Calculated properties

DFT (PBE) gives Cd2 S4 Se1 Zn3 [Cm, monoclinic] an a-axis length of 6.961 Å, a cell length b of 4.019 Å and a unit-cell parameter c of 16.73 Å.
DFT (PBEsol) gives the (10-10) surface of TiTaC2 [R-3m] (3.6 Å film) an average distance from each atom to its closest neighbor of 2.057 Å, a slab thickness between the outermost nuclei of 2.304 Å and a closest atom–atom distance of 2.041 Å.
r2SCAN meta-GGA gives a neutral carbon interstitial in cubic Laves phase CaAl<sub>2</sub> (24-atom cell, Al-rich) an E<sub>f</sub> of 1.4 eV.
HSE06@PBE gives a sheet of bulk Janus 3R-MoSSe (2 layers) (remark: doubtful) an ionisation energy of 4.6 eV.
DFT (PBE) gives Al3 N2 P1 [P3m1, trigonal] an E<sub>form</sub> of -0.9 eV/atom.
DFT (PBEsol) gives the (11-20) surface plane of Ge2 Se1 Sn1 Te2 [P3m1, trigonal] (8.4 Å film) an ionisation energy of 4.6 eV.
PET-OMat-S (machine-learned potential) predicts that Al1 As3 Ga1 In2 P1 [Pm, monoclinic] has an E<sub>form</sub> of -0.3 eV/atom.
WC predicts that nitrogen at the carbon position in C1 Mo1 Si1 W1 [Pmm2, orthorhombic] (under +0.5% of biaxial strain in the (100) plane (on the ordered crystal's own axes), 25% N) has a density of electronic states g(E) within roughly 0.4 eV on either side of the Fermi level of 0.443 states/eV per atom.
DFT (PBE) gives a neutral selenium-site vacancy (site 3 of 6) in a sheet of Bi3 Sb1 Se6 (20-atom cell, from the pure elements) (remark: doubtful: it includes the strain energy of another functional's geometry) an E<sub>f</sub> of 1.8 eV.
HSE06 hybrid DFT gives Si substituting for As (site 1 of 6) in GaAlAs2 [P3m1] (1 in 18) a calculated widest DOS gap near the Fermi level E<sub>F</sub> of 1.525 eV and a calculated gap between the highest occupied and lowest unoccupied levels of 0.000 eV.
PBE0 predicts that the (11-20) surface of Cd3Hg2S4Se [R3m] (8.5 Å film) has a calculated direct band gap of 2.649 eV.
DFT (PBEsol) gives the (100) surface plane of famatinite-type Cu<sub>3</sub>SbSe<sub>4</sub> (11.3 Å film) (remark: doubtful: the cell's symmetry or starting geometry may have kept it from a lower structure) a vacuum work function of 5.3 eV.
PET-OMat-S (machine-learned potential) predicts that Al6 As1 P2 Sb3 [Pmm2, orthorhombic] has a bulk elastic modulus of 60 GPa.
revPBE gives the (11-20) surface plane of Zr<sub>2</sub>CS MAX phase (5.1 Å film) (remark: doubtful: it includes the strain energy of another functional's geometry) a surface energy of 2.1 J m-2.
PBEsol+D3(BJ) predicts that the (10-11) surface plane of hcp Cu [P6<sub>3</sub>/mmc, hexagonal] (5.9 Å film) (remark: doubtful: it includes the strain energy of another functional's geometry) has a surface energy of 2.5 J m-2. Experiment gives Cu (fcc, Fm-3m) a mean surface energy of 1.75 J/m².
DFT (PBEsol) predicts that Bi4 Cs1 O8 Rb1 Tl2 [C2, monoclinic] (remark: doubtful) has a hole effective mass m<sub>h</sub>* harmonically averaged over directions of 1.996 m0.
DFT (PBEsol) gives Li1 Na1 Nb1 O6 Ta1 [R3, rhombohedral] a C44 of 22.21 GPa, a highest zone-center phonon frequency of the computed cell of 785.8 1/cm, a ΔH<sub>mix</sub> relative to NaLiNb<sub>2</sub>O<sub>6</sub> (R3) and NaLiTa<sub>2</sub>O<sub>6</sub> (R3) of 1.171 meV per atom, a Poisson's ratio from the Hill-averaged bulk and shear moduli of 0.302, a speed of sound (longitudinal, polycrystalline) of 4.929 km/s and a S-wave velocity of the polycrystalline material of 2.623 km/s.
DFT-LDA gives a sheet of Br1 Cl1 N2 Ti2 [R3m, rhombohedral] (1 layer) a calculated direct band gap of 1.392 eV.
DFT (PBE) gives HfTiO4 [Pc] an a-axis length of 4.875 Å, a cell length b of 5.387 Å and a unit-cell parameter c of 5.040 Å.
DFT (PBE) gives a neutral gallium-site vacancy in Al1 Ga1 In2 Sb4 [R3m, rhombohedral] (32-atom cell, from the pure elements) (remark: doubtful: it includes the strain energy of another functional's geometry) an E<sub>f</sub> of 1.5 eV.
PET-OMAD-S (machine-learned potential) gives a neutral Nb vacancy in NbWS3Se [P3m1] (24-atom cell, from the pure elements) (remark: doubtful: it includes the strain energy of another functional's geometry) an E<sub>f</sub> of 5.9 eV.
r²SCAN+D3(BJ) predicts that a sheet of Mo1 S3 Se1 W1 [Cm, monoclinic] (2 layers) has a m<sub>e</sub>* of 0.40 m0.
DFT (PBEsol) predicts that a neutral gallium-site vacancy in Ga2 Sr1 [P6/mmm, hexagonal] (24-atom cell, Ga-rich) (remark: doubtful) has an E<sub>f</sub> of 1.6 eV.
MS2 predicts that a neutral N interstitial in Co3O4 [Fd-3m] (28-atom cell) has a calculated widest DOS gap near the Fermi level E<sub>F</sub> of 0.580 eV and a calculated gap between the highest occupied and lowest unoccupied levels of 0.387 eV.